formula, space group, case, method, remark, result
2H-MoS₂, "P6₃/mmc, no. 194", "(F_S–N_S) defect complex, 2H polytype, at the measured lattice, charge 0, C3v symmetry, local vibrational mode: the 3rd highest of 3, mostly of atoms other than the defect's N and F, in a phonon gap", DFT (r2SCAN), "its lab check passed, but had no case like this", harmonic wavenumber 257 cm-1; harmonic wavenumber (¹⁵N in place of ¹⁴N at the defect's N) 257 cm-1
gaseous Ni(OH)(hfac), -, name: (hexafluoroacetylacetonato)(hydroxo)nickel, binary-encounter-Bethe (BEB) theory on G0W0 levels//ωB97X-D3(BJ), not checked against measurements, total electron-impact ionization cross section at 100 eV 22.8 Å²; total electron-impact ionization cross section at 200 eV 20.9 Å²; total electron-impact ionization cross section at 500 eV 13.9 Å²; total electron-impact ionization cross section at 1000 eV 8.92 Å²
α-cristobalite SiO2(101) with 4.9 single silanols per nm², -, "loss peak (mostly the O-H stretch of weakly hydrogen-bonded OH bonded to Si; the lower in wavenumber of 2 such) in the infrared difference spectrum (after less before, reacting groups only, field normal to the surface, 20 cm-1 line width) of the step O-H* + HfBr4 → O-HfBr3* + HBr, 1.6 nm² cell", r²SCAN+rVV10, such values missed their lab check in r2SCAN+rVV10; the product may have lower forms, harmonic wavenumber 3696 cm-1
antiparallel bilayer of WSi2N4 on MoSi2N4 sliding from AbBcBbA BaAcAaB to AbBcBbA CbBaBbC stacking, -, "sites lettered from the bottom, anions in capitals, strained to a common lattice", optB86b-vdW, not checked against measurements; this method probably binds layers somewhat too strongly, interlayer binding energy (in AbBcBbA BaAcAaB stacking) 29.56 meV/Å²; sliding barrier (out of AbBcBbA BaAcAaB stacking) 39.03 meV per unit cell; sliding barrier per area (out of AbBcBbA BaAcAaB stacking) 5.338 meV/Å²; sliding barrier (out of AbBcBbA CbBaBbC stacking) 0.63 meV per unit cell
clean InN(101̄0) surface, -, "reaction N2H4(g) → N2H3* + H* (dissociative adsorption; N2H3 goes to the In atom and H to the N atom) at two top atoms that face each other across a trough (bare In and bare N), 1.61 nm² cell", HSE06-D3(BJ)//r²SCAN+rVV10, r2SCAN+rVV10 missed its lab check on barriers, activation barrier (from the adsorbed state) 0.16 eV; transition-state energy (relative to the separated reactants) -1.65 eV; reverse barrier 0.74 eV
wurtzite GaN, -, "(Mn_Ga–Nᵢ) defect complex, charge +1, spin 2, about Cs symmetry, nucleus: Ga with 4 N at 1.93 to 1.96 Å, 3.22 Å from the atom with the most spin, mean of 2 alike", DD-PBE0 on HSE06 geometries, a state with opposed spins is lower; not HSE06's ground state, quadrupole coupling eQVzz/h of ⁶⁹Ga -6.41 MHz; net spin on the atom (in its Voronoi cell) 0.009 electrons
beta-Ga₂O₃, "C2/m, no. 12", "point defect Mo_Ga, on the Ga site with 4 O neighbours at a mean 1.84 Å, net spin 0 μB at charge +3 and 1 μB at charge +2, in a metastable form at charge +2", DD-r²SCAN, the host also self-traps holes; such values missed their lab check, emission width at 0 K (hole capture at charge +2) 0.54 eV
anatase TiO₂(001) ALD starting surface with 4.7 terminal hydroxyls (OH) per nm², -, "reaction O-H* + AlMe2(OiPr) → O-AlMe(OiPr)* + CH4 (first ligand exchange), 1.28 nm² cell", r²SCAN+rVV10, -, Bader charge of the reacting Al atom at the transition state 2.50 e; Bader charge of the reacting C atom at the transition state -0.66 e
reactant complex of the gas-phase protolysis Pt(CH3O)(MeCp)(CH3)2 + CH3OH → Pt(CH3O)2(MeCp)(CH3) + CH4, -, singlet, PW6B95-D3(BJ)//ωB97X-D3(BJ), not checked against measurements, enthalpy at 298 K relative to the separated reactants -43.3 kJ/mol
periclase (MgO), -, "point defect Va_Mg, net spin 3 μB at charge +1 and 2 μB at charge 0", hybrid DFT (HSE06), such values missed their lab check, "effective phonon energy (charge +1, along the +1/0 configuration coordinate) 49 meV; relaxation energy (charge 0, from the geometry of charge +1) 0.97 eV; Huang Rhys factor (charge 0, from the geometry of charge +1) 14; effective phonon energy (charge 0, along the +1/0 configuration coordinate) 59 meV; emission width at 0 K (electron capture at charge +1) 0.55 eV"
cubic GaAs, -, "(Be_Ga–Va_As) defect complex, net spin 1 μB at charge +1 and 0 μB at charge 0, in a metastable form at charge +1 and 0", hybrid DFT (HSE06), one charge is never the lowest (negative U), mass-weighted displacement ΔQ between the charge states (+1/0) 9.49 amu^½ Å; largest displacement of an atom between the charge states (+1/0) 0.85 Å
a Ge vacancy near the interface of SiO2 on Si0.75Ge0.25(110) strained to Si, -, "8.7 Å into the Si0.75Ge0.25 from interface 1, at a site bonded to 2 Ge + 2 Si", hybrid DFT (HSE06), one site in one model; one charge is only metastable; this method missed its lab check, vertical level above valence band of Si0.75Ge0.25 (charge -2 to -3) 1.38 eV; relaxation energy after the vertical transition (charge -2 to -3) 0.18 eV; vertical level above valence band of Si0.75Ge0.25 (charge -3 to -2) 1.05 eV; relaxation energy after the vertical transition (charge -3 to -2) 0.16 eV; mass-weighted displacement ΔQ between the charge states (-2/-3) 3.3 amu^½ Å
ferroelectric LiNbO₃, -, point defect Rh_Nb, DD-RSH-CAM, -, "distance from the Rh atom to its nearest neighbour, O (charge -1) 1.90 Å; displacement of the Rh atom from the lattice site (charge -1) 0.13 Å; distance from the Rh atom to its nearest neighbour, O (charge -2) 2.01 Å; displacement of the Rh atom from the lattice site (charge -2) 0.18 Å; distance from the Rh atom to its nearest neighbour, O (charge -3) 2.06 Å; displacement of the Rh atom from the lattice site (charge -3) 0.17 Å"
reaction Ni(Me-amd)* → Ni* + Me-amd* on Si-terminated NiSi2(111) precovered with 5.2 Cl per nm², -, "1.15 nm² cell, Me-amd: N,N'-dimethylacetamidinate", harmonic transition-state theory on rev-vdW-DF2, this method missed its lab check on clean surfaces' barriers, "log10 of the forward rate constant in s⁻¹ (200 °C) -3.5; log10 of the forward rate constant in s⁻¹ (300 °C) -0.7; log10 of the forward rate constant in s⁻¹ (400 °C) 1.3; log10 of the backward rate constant in s⁻¹ (300 °C, per site at unit coverages) -1.2"
(1̄11) face of monoclinic-phase HfO₂ hydroxylated to 2.3 terminal and 2.3 bridging OH nm⁻² with 2.3 coadsorbed H₂O nm⁻², -, "C atom (bonded to 3 H and C; C-C 1.48 Å) of intact adsorbed acetylacetone (enol), coverage 0.76 per nm²", r²SCAN+rVV10, "at best metastable, as a reacted form is lower", bond length C-H 1.09 Å; height above the adsorbate-free surface's top heavy atom 3.6 Å
a single Mg adatom at an A step (with a square microfacet) of Re(0001), -, -, transition-state theory on r²SCAN+rVV10, "this method missed its lab check on barriers; only a scale, as the barrier is under 3 kT", rate per path of hopping on the terrace (100 °C) 2.1e+11 s⁻¹; rate per path of hopping on the terrace (250 °C) 4.4e+11 s⁻¹; rate per path of hopping on the terrace (400 °C) 6.5e+11 s⁻¹